Computed values

At the DFT-r2SCAN level, Cu2Ge2STe3 in R3m shows a mean atomic volume of 21.4 Å³ per atom.
According to DFT-PBEsol, Al3In2RhY3 in P-62m has a mean atomic volume of 21.3 Å³ per atom.